Ag2ZnTiO4 [P-3m1] | MACE-MPA-0 (machine-learned potential) | G_VRH: 37.57 GPa | E_Hill: 101.3 GPa | C11: 171.9 GPa | C12: 67.88 GPa | C13: 68.24 GPa | C33: 268.9 GPa
Ge5Si11 [Pm], +0.5% equibiaxial strain in (001) | r²SCAN | longest center-to-vertex distance in the Ge coordination polyhedron: 2.433 angstrom | (001) out-of-plane strain: -0.193 %
Ge4SSe3 [Pm], -1% uniaxial deformation along [010] | rev-vdW-DF2 | strain energy E_s: 0.367 meV atom⁻¹ | applied uniaxial stress (σ > 0 for tension): -0.548 GPa
rock-salt SiC, (001) in-plane biaxial strain of +3%, no out-of-plane cell relaxation | WC | D(E) averaged from about 0.2 eV below to about 0.2 eV above E_F: 0.183 states/eV per atom | mean Fermi velocity ⟨v_F⟩: 5.265 10⁵ m/s
In3GaSe4 [Cm], +2.4% uniaxial deformation along [010] | PBE+D3(BJ) | frequency of the lowest Γ-point optical mode (negative values denote imaginary frequencies): 40.55 cm^-1
Ge2SSe [P4/mmm] | DFT-LDA | V/N: 21 Å3/atom
AlZr2NbO8 [I-4], -3% uniaxial deformation along [001] | r²SCAN (remark: doubtful) | harmonic mean of the directional hole effective masses: 1.308 m0
Sn2SiGe3 [P3m1], +0.75% equibiaxial strain in (0001) | PET-OMAD-S (machine-learned potential) | V/N: 26 Å3/atom
Nb6CN2 [P-3m1], (0001) in-plane biaxial strain of -3%, no out-of-plane cell relaxation | GGA-PBEsol | strain energy E_s: 47.10 meV atom⁻¹ | ⟨σ_∥⟩ (tension positive): -19.36 GPa
Nb4C3Ge [P63/mmc] | PET-OMat-S (machine-learned potential) | bulk modulus B: 234 GPa
SnSiO4 [C2] | GGA-PBEsol | m_e*: 0.64 m0
NaScI4, two-dimensional crystal | GGA-PBE | E_vac − E_CBM: 4.6 eV
In2AlAsSb2 [Imm2], -4.5% equibiaxial strain in (001) | SevenNet-0 (machine-learned potential) | strain energy E_s: 21.84 meV atom⁻¹ | ⟨σ_∥⟩ (tension positive): -2.498 GPa
GeSc2Se2Te2 [Imm2] | DFT-LDA | formation energy from the elements: -1.0 eV per atom
Ti2NbVO8 [Cmm2], +3.6% uniaxial strain along [010], other dimensions held | GGA-PBE | mean nearest-neighbour distance: 1.920 angstrom | shortest O nearest-neighbour distance: 1.865 angstrom | longest center-to-vertex distance in the O coordination polyhedron: 2.172 angstrom
perovskite LaNiO3 [R-3c] | GGA-PBEsol | D(E) averaged from about 0.2 eV below to about 0.2 eV above E_F: 0.374 states/eV per atom
InGaAlN3 [P3m1] | GGA-PBE | D_calc: 5.502 g/cc | mean nearest-neighbour distance: 1.958 angstrom | a: 3.293 angstrom | lattice parameter c: 8.146 angstrom | avg. NN distance at the N site (4 neighbors): 2.027 angstrom
Zn3InMnO6 [Cm] | r²SCAN | total magnetic moment per atom: 0.0 μ_B/atom
CuZn [R-3m], (0001) in-plane biaxial strain of +2.25%, no out-of-plane cell relaxation | GGA-PBEsol (remark: doubtful) | strain energy E_s: 11.28 meV atom⁻¹
TaIrSi2 [Pmn21], +3% equibiaxial strain in (001) | GGA-PBE | V/N: 15 Å3/atom
Ge3Hf3N8 [Pm] | PET-MAD-S 1.6 (machine-learned potential) | formation energy from the elements: -0.9 eV per atom
greenockite (CdS), +1% equibiaxial strain in (10-10) | DFT-LDA | strain energy E_s: 1.154 meV atom⁻¹ | ⟨σ_∥⟩ (tension positive): 0.876 GPa
Ca2SeTe [R-3m], -2% equibiaxial strain in (10-10) | GGA-PBE | strain energy E_s: 6.492 meV atom⁻¹ | ⟨σ_∥⟩ (tension positive): -1.770 GPa
PbSe [P63/mmc] | GFN1-xTB (tight binding) | G_VRH: 39.27 GPa | E_Hill: 103.3 GPa | energy relative to the rock-salt phase: 44.67 meV atom⁻¹ | Voigt-Reuss-Hill Poisson ratio ν_VRH: 0.315 | polycrystalline longitudinal sound velocity: 4.002 km/s | polycrystalline transverse sound velocity: 2.081 km/s [experiment: PbSe (Fm-3m): shear modulus 25.4 GPa, Young's modulus 65.2 GPa (300 K, from measured sound speeds, ultrasonic pulse-echo), Poisson's ratio 0.27 (polycrystal, PECS sintered), longitudinal speed of sound 3200 m/s (300 K, ultrasonic pulse-echo), transverse speed of sound 1750 m/s (300 K, ultrasonic pulse-echo)]
Sn5Si7 [Cm], (001) in-plane biaxial strain of +2%, no out-of-plane cell relaxation | GGA-PBEsol | theoretical band-gap energy: 0.0 eV
Mg2WB6 [P6/mmm], +1% equibiaxial strain in (0001) | GGA-PBEsol | (0001) out-of-plane strain: -0.248 %
Pt4Si3Ge [Pm], -3% equibiaxial strain in (001) | r²SCAN | V/N: 15 Å3/atom
BaCaZr2O6 [P4/mmm] | DFT-LDA | V/N: 14 Å3/atom
CsPbBr2I [P4/mmm], +0.8% biaxial strain in the (100) plane | DFT-LDA | theoretical band-gap energy: 1.3 eV
Li2TaNbO6 [R3], [11-20], [0001] shear strain component = +0.75% | GGA-PBE | m_e*: 1.31 m0
rock-salt AgCl [Fm-3m], P21/m before relaxation | GGA-PBEsol | total (electronic + ionic) dielectric constant: 12 [experiment: static permittivity 12.3 (at 2 MHz)]
wurtzite AlP [P63mc], +2% uniaxial deformation along [11-20] | PET-OMat-S (machine-learned potential) | strain energy E_s: 3.149 meV atom⁻¹ | applied uniaxial stress (σ > 0 for tension): 2.384 GPa